TaMoIr₂Co₄ (Amm2) by mBEEF → formation energy -0.25 eV per atom